DFT results

indium gallium zinc oxide (InGaZnO$_{4}$) in No. 10, $\mathrm{O_{i}}$–$\mathrm{Sn_{In}}$ complex, with its cations ordered, on the In site with 6 O neighbours at a mean 2.19 Å, net spin 1 μB at charge 0 and 0 μB at charge -1 / HSE (remark: one charge is never the lowest (negative U); it has rearranged away from the named sites; the pair isn't bound at some charges; other motions may carry the capture; the carrier changes its orbital on the way; one vibration describes it poorly; such barriers missed their lab check, and real ones can be far lower) / Marcus capture barrier (hole capture at charge -1) 0.06 eV
monoclinic ZrO$_{2}$ in No. 14, $\mathrm{La_{Zr}}$ defect, net spin 1 μB at charge 0 and 0 μB at charge -1 / r²SCAN (remark: the same atoms are lower as another defect; from an extrapolated curve; such barriers missed their lab check, and real ones can be far lower) / Marcus capture barrier (electron capture at charge 0) 2.36 eV
Si, $\mathrm{Se_{Si}}$–$\mathrm{Bi_{Si}}$ complex, net spin 0 μB at charge +1 and 1 μB at charge 0 / HSE (remark: it has rearranged away from the named sites; such barriers missed their lab check, and real ones can be far lower) / Marcus capture barrier (electron capture at charge +1) 0.04 eV
hafnium zirconium oxide (HfZrO$_{4}$) in No. 7, $\mathrm{V_{Zr}}$–$\mathrm{V_{O}}$ complex, on the O site with 1 Hf + 2 Zr neighbours at a mean 2.11 Å, net spin 1 μB at charge -1 and 0 μB at charge -2 / HISS (remark: one charge is never the lowest (negative U); the host also self-traps holes; such barriers missed their lab check, and real ones can be far lower) / Marcus capture barrier (hole capture at charge -2) 0.02 eV
wurtzite GaN in P63mc, Ge on Ga's site next to interstitial N, net spin 2 μB at charge +2 and 1 μB at charge +1 / HISS (remark: the pair isn't bound at some charges; such barriers missed their lab check, and real ones can be far lower) / Marcus capture barrier (electron capture at charge +2) 0.74 eV / classical capture barrier from the configuration-coordinate curves (hole capture at charge +1) 0.12 eV / Marcus capture barrier (hole capture at charge +1) 0.09 eV
gallium arsenide (GaAs), $\mathrm{V_{As}}$–$\mathrm{Be_{Ga}}$ complex, net spin 0 μB at charge 0 and 1 μB at charge -1, in a metastable form at charge 0 / r²SCAN (remark: one charge is never the lowest (negative U); other motions may carry the capture; one vibration describes it poorly; such barriers missed their lab check, and real ones can be far lower) / Marcus capture barrier (hole capture at charge -1) 0.11 eV
2H-WS$_{2}$, $\mathrm{C_{S}}$ defect, net spin 0 μB at charge 0 and 1 μB at charge -1 / HSE (remark: such barriers missed their lab check, and real ones can be far lower) / Marcus capture barrier (electron capture at charge 0) 2.14 eV / Marcus capture barrier (hole capture at charge -1) 0.43 eV
aluminum nitride (AlN), $\mathrm{Pt_{Al}}$ defect, net spin 1 μB at charge +2 and 2 μB at charge +1 / HSE (remark: such barriers missed their lab check, and real ones can be far lower) / Marcus capture barrier (hole capture at charge +1) 0.00 eV
monoclinic Ga$_{2}$O$_{3}$, $\mathrm{O_{i}}$–$\mathrm{H_{i}}$ complex, net spin 1 μB at charge 0 and 0 μB at charge -1, in a metastable form at charge -1 / HISS (remark: one charge is never the lowest (negative U); the host also self-traps holes; such barriers missed their lab check, and real ones can be far lower) / Marcus capture barrier (hole capture at charge -1) 0.10 eV
monoclinic HfO$_{2}$ in No. 14, $\mathrm{Ni_{i}}$ defect, net spin 1 μB at charge -1 and 0 μB at charge -2 / HSE (remark: one charge is never the lowest (negative U); a lower electronic state was found; one vibration describes it poorly; the host also self-traps holes; such barriers missed their lab check, and real ones can be far lower) / Marcus capture barrier (hole capture at charge -2) 2.07 eV
rutile TiO$_{2}$, $\mathrm{Cr_{Ti}}$ defect, net spin 1 μB at charge +1 and 2 μB at charge 0 / r²SCAN (remark: depends on the cell's size; from an extrapolated curve; such barriers missed their lab check, and real ones can be far lower) / Marcus capture barrier (electron capture at charge +1) 0.20 eV
α-Al$_{2}$O$_{3}$, $\mathrm{H_{i}}$–$\mathrm{Mg_{Al}}$ complex, net spin 0 μB at charge 0 and 1 μB at charge -1, in a metastable form at charge 0 / HSE (remark: one charge is never the lowest (negative U); other motions may carry the capture; one vibration describes it poorly; from an extrapolated curve; such barriers missed their lab check, and real ones can be far lower) / Marcus capture barrier (hole capture at charge -1) 0.25 eV
cubic Y$_{2}$O$_{3}$, $\mathrm{Ni_{Y}}$ defect, on the Y site with 6 O neighbours at a mean 2.28 Å, net spin 2 μB at charge -1 and 1 μB at charge -2, in a metastable form at charge -1 / HISS (remark: one vibration describes it poorly; the host also self-traps holes; such barriers missed their lab check, and real ones can be far lower) / Marcus capture barrier (hole capture at charge -2) 1.75 eV
bixbyite In$_{2}$O$_{3}$ in No. 206, $\mathrm{Te_{O}}$ defect, net spin 1 μB at charge +3 and 0 μB at charge +2, in a metastable form at charge +3 / DD-r²SCAN (remark: it has rearranged away from the named sites; one charge is never the lowest (negative U); one vibration describes it poorly; the host also self-traps holes; such barriers missed their lab check, and real ones can be far lower) / Marcus capture barrier (hole capture at charge +2) 0.00 eV
argutite (GeO$_{2}$), $\mathrm{Ag_{Ge}}$ defect, net spin 2 μB at charge -1 and 1 μB at charge -2 / DD-r²SCAN (remark: such barriers missed their lab check, and real ones can be far lower) / Marcus capture barrier (electron capture at charge -1) 0.05 eV / classical capture barrier from the configuration-coordinate curves (hole capture at charge -2) 2.08 eV / Marcus capture barrier (hole capture at charge -2) 1.79 eV
zinc-blende SiGe in No. 216, $\mathrm{V_{Si}}$–$\mathrm{P_{Si}}$ complex, an ordered alloy, net spin 2 μB at charge -1 and 1 μB at charge -2 / r²SCAN (remark: the same atoms are lower as another defect; the spin is unsure; such barriers missed their lab check, and real ones can be far lower) / Marcus capture barrier (electron capture at charge -1) 0.00 eV